When Ag5InSn2 in #139 is calculated with DFT-r2SCAN, the intensity reflection coefficient at 450 nm is 76 %, the intensity reflection coefficient at 550 nm is 69 %, the intensity reflection coefficient at 633 nm is 74 % and the intensity reflection coefficient at 650 nm is 75 %.

We ran DFT-r2SCAN on Rh3Ir2Pt in #123 and found that its Fermi-level DOS including spin-orbit effects is 1.11 per eV per atom and its spin-orbit-corrected cohesive energy E_coh is 5.66 eV per atom.

We ran r2SCAN+rVV10 shifted to the HSE06 gap on Rb3Sm2YTe6 in #12 (remark: 4f levels left out) and found that its theoretical absorption onset relative to the band gap is 0.86 eV, its direct absorption onset at α = 10 μm⁻¹ is 2.88 eV, its 589 nm absorption coefficient due to k-conserving transitions is 0.00 per μm and its ideal PCE at 0.5 μm absorber thickness (direct transitions only) is 4.8 %.

When MoNi5Pt6 in #71 is calculated with DFT-r2SCAN, the average QTAIM charge of Mo is 1.23 e, the average QTAIM charge of Ni is 0.35 e and the average QTAIM charge of Pt is -0.50 e.

When C6H20Br2N2O2 in #2 is calculated with r2SCAN+rVV10, the electron band mass is 0.95 m_e.

When CaCu2Si8O20 in #114 is calculated with DFT-r2SCAN, the Cu quadrupolar coupling constant CQ (absolute value) is 77.9 MHz and the highest nuclear quadrupole resonance frequency of copper is 39.1 MHz.

We ran DFT-HSE06 on Gd2H2BrCl3 in #156 and found that its theoretical Eg^dir is 5.10 eV.

We ran DFT-r2SCAN on CoNi9Ga2 in P4/mmm and found that its net spin moment is 0.53 μ_B/atom.

We ran DFT-r2SCAN on NiAuZn4 in #12 and found that its ΔEf is -0.16 eV per atom.

We ran DFT-r2SCAN on YSc2Ni in #62 and found that its free-carrier plasma frequency is 1.38 eV, its Fermi velocity vF (rms) is 1.65 ×10⁵ m/s, its figure of merit ρ0λ is 46.6 ×10⁻¹⁶ Ω m², its lowest plasma frequency ωp is 1.24 eV, its maximum plasma frequency is 1.50 eV and its resistivity–mean free path product along the best axis is 39.2 ×10⁻¹⁶ Ω m².

When C16H12 in #14 is calculated with r2SCAN+rVV10, the C46 is -1.5 GPa.

We ran r2SCAN shifted to the HSE06 gap on KIrAsO6 in #149 and found that its n(0) is 2.31, its electronic dielectric constant is 5.33, its 589 nm refractive index is 2.42, its Δn (long-wavelength limit) is 0.581, its double refraction for 589 nm light is 0.722 and its direct absorption onset at α = 1 μm⁻¹ is 1.60 eV.

We ran r2SCAN+U on SrTi4O8 in #12 and found that its electron band mass is 2.80 m_e.

We ran DFT-r2SCAN on Ca2MgIn9 in #123 and found that its g(EF) is 0.43 per eV per atom.

We ran DFT-r2SCAN on SrLa2Ga6 in P6/mmm and found that its C11 is 149 GPa, its C12 is 37.8 GPa, its C13 is 26.7 GPa, its C33 is 106 GPa and its C44 is 47.3 GPa.

When YAgS2 in #74 is calculated with DFT-r2SCAN, the effective electron mass in the c direction is 0.25 m_e, the electron mass parallel to the b-axis is 0.33 m_e and the electron effective mass along [100] is 0.36 m_e.

We ran DFT-r2SCAN on CaRh2Sn2 in #139 and found that its modulus of rigidity (G) is 34.7 GPa, its elastic modulus is 92.5 GPa, its Poisson ratio (ν) is 0.33, its mass density is 7.40 g/cm³, its inverse volume compressibility is 91.6 GPa and its A^U is 0.27.

We ran DFT-r2SCAN on Pd15P2 in #148 and found that its Pd 4d PDOS at EF (states/eV/Pd atom) is 0.28 and its P 3p PDOS at EF (states/eV/P atom) is 0.19.

We ran DFT-r2SCAN on La6Rh3Ag in #11 and found that its g(EF) is 0.59 per eV per atom.

We ran r2SCAN with spin–orbit coupling on KY2AgS4 in #63 and found that its valence-band spin splitting is 0.00 meV, its α (VB spin splitting) is 0.00 eV Å, its SOC-induced conduction-band spin splitting is 0.00 meV and its conduction-band spin-splitting coefficient α is 0.00 eV Å.

When FeRh2Pt in #123 is calculated with DFT-r2SCAN, the g(EF) is 0.59 per eV per atom.

We ran DFT-r2SCAN on Hf3Ni4Si4 in #71 and found that its mean atomic volume is 13.8 A^3/atom.

We ran r2SCAN+rVV10 on La7C3I10 in #2 and found that its average QTAIM charge of La is 1.61 e, its average QTAIM charge of C is -1.40 e and its average QTAIM charge of I is -0.70 e.

When BaPdZn in #198 is calculated with DFT-r2SCAN, the dNN(Pd–Zn) is 2.50 angstrom and the dNN(Ba–Pd) is 3.16 angstrom.

We ran r2SCAN+rVV10 on Ac6CrGe2S14 in #1 and found that its energy above hull (E_hull) is 7 meV/atom, its cohesive energy Ec is 5.31 eV per atom, its mass density is 5.73 g/cm³ and its ΔEf with SOC is -1.920 eV per atom.

When SrMgBi2 in #139 is calculated with r2SCAN+rVV10, the Sr 4d PDOS at EF (states/eV/Sr atom) is 0.29, the Bi 6s PDOS at EF (states/eV/Bi atom) is 0.007 and the Bi 6p PDOS at EF (states/eV/Bi atom) is 0.25.

When VFePt in #63 is calculated with DFT-r2SCAN, the ΔEf is -0.38 eV per atom.

We ran DFT-r2SCAN on PuGa in Immm and found that its ⟨V_Bader⟩(Pu) is 22.8 Å^3 and its ⟨V_Bader⟩(Ga) is 21.7 Å^3.

When Ca4PdN in #15 is calculated with DFT-r2SCAN, the C46 is 1.6 GPa.

We ran r2SCAN+U on Li5MnO4 in #2 and found that its number of electrons in occupied 3d states per Mn atom is 5.0, its centroid of the occupied Mn 3d PDOS (E_VBM = 0) is -2.92 eV, its number of electrons in occupied 2p states per O atom is 5.3 and its centroid of the occupied O 2p PDOS (E_VBM = 0) is -1.88 eV.

When BaReN3 in #15 is calculated with DFT-r2SCAN, the mean atomic volume is 18.9 A^3/atom.

When Sr2Cu2GaAlO7 in #46 is calculated with r2SCAN+U, the number of electrons in occupied 3d states per Cu atom is 9.2, the centroid of the occupied Cu 3d PDOS (E_VBM = 0) is -3.51 eV, the number of electrons in occupied 4s states per Ga atom is 0.5, the centroid of the occupied Ga 4s PDOS (E_VBM = 0) is -5.20 eV, the number of electrons in occupied 4p states per Ga atom is 0.8 and the centroid of the occupied Ga 4p PDOS (E_VBM = 0) is -2.86 eV.